Computed values

- cubic LuNbCo<sub>4</sub> in F-43m: MACE-MPA-0 (machine-learned potential) (remark: without LO-TO splitting) highest zone-center phonon frequency 284 cm⁻¹
- monoclinic SrCaO<sub>4</sub> in C2: GGA-PBEsol (remark: without LO-TO splitting) highest zone-center phonon frequency 885 cm⁻¹